First-principles data

| compound | space group | theory | ΔEf [eV/atom] | observed |
|---|---|---|---|---|
| BiCuTe2 | Pnma | r2SCAN+rVV10 | -0.14 | BiCuTe2 (phase not stated): formation enthalpy -0.159 eV/atom (298 K, EMF) |